DFT results

According to PET-OMat-S (machine-learned potential), the neutral cobalt vacancy (VCo) in ScRhCoIn (space group F-43m) (32-atom supercell, elemental reference states) has a defect formation energy of 0.25 eV.

At the PBEsol level, a neutral Sn-on-S antisite (next to 2 Mo and 1 W) in a sheet of SnWMoS6 (27-atom cell, from the pure elements) (remark: doubtful) shows a defect formation energy of 1.88 eV.

According to HSE06, the neutral nitrogen vacancy (VN) (site 4 of 5) in InGaN2 (space group Amm2) (32-atom supercell, elemental reference states) (remark: doubtful: it includes the strain energy of another functional's geometry) has a defect formation energy of 3.05 eV.

At the WC level, the neutral magnesium self-interstitial (Mg(i)) in Mg2PbF6 (space group P-31m) (27-atom supercell, elemental reference states) (remark: doubtful: it includes the strain energy of another functional's geometry) shows a defect formation energy of 0.98 eV.

At the r2SCAN level, neutral hydrogen at an interstitial site (H(i)) in Ni2PO5 (space group Fddd) (32-atom supercell, elemental reference states) shows a defect formation energy of -0.50 eV.

At the PET-OMat-S (machine-learned potential) level, the neutral tellurium vacancy (VTe) (site 1 of 2) in Y6Si2PTe3 (space group C2/m) (36-atom supercell, elemental reference states) shows a defect formation energy of 3.64 eV.

According to AM05, the neutral antimony vacancy (VSb) (site 2 of 7) in InGa6Sb7 (space group P1) (28-atom supercell, elemental reference states) (remark: doubtful: it includes the strain energy of another functional's geometry) has a defect formation energy of 2.23 eV.

At the PBEsol level, a neutral V vacancy (site 1 of 3) in KV5S8 (space group C2/m) (28-atom cell, from the pure elements) shows a defect formation energy of 3.03 eV.

At the HSE06 level, neutral helium at an interstitial site (He(i)) in MgRh4Al3 (space group P4/mmm) (32-atom supercell, elemental reference states) (remark: doubtful: it includes the strain energy of another functional's geometry) shows a defect formation energy of 5.13 eV.

At the r2SCAN level, the neutral nitrogen vacancy (VN) (site 3 of 5) in CsSrN9 (space group C2/c) (44-atom supercell, elemental reference states) shows a defect formation energy of 0.45 eV.

At the BLYP level, neutral oxygen at an interstitial site (O(i)) in WGeSi (space group I4mm) (36-atom supercell, elemental reference states) (remark: doubtful: it includes the strain energy of another functional's geometry) shows a defect formation energy of 1.90 eV.

At the PBEsol level, the neutral gallium vacancy (VGa) (site 1 of 3) in a sheet of InGa3Se4 (32-atom supercell, elemental reference states) shows a defect formation energy of 1.88 eV.

At the r2SCAN level, a neutral Pt interstitial in La2ScPt3Si4 (space group P-4m2) (30-atom cell, from the pure elements) shows a defect formation energy of 0.87 eV.

At the LDA level, the neutral antimony vacancy (VSb) in SrSbO2Cl (space group Cmcm) (30-atom supercell, elemental reference states) shows a defect formation energy of 6.60 eV.

At the r2SCAN level, a neutral aluminum-on-nickel antisite defect (AlNi) (4-fold site) in YNi2Al2 (space group I4/mmm) (30-atom supercell, elemental reference states) shows a defect formation energy of 0.33 eV.

According to AM05, the neutral hafnium vacancy (VHf) in HfRu2In (space group P4/mmm) (32-atom supercell, elemental reference states) (remark: doubtful: it includes the strain energy of another functional's geometry) has a defect formation energy of 5.81 eV.